First-principles data

ordered PbSe0.5S1.5 (space group Pm); SG4 (remark: doubtful: the cell and its end members may not have kept one structure); energy of mixing ΔE_mix (reference states: PbSe2 and PbS2, both in space group Pnnm) -5.538 meV per atom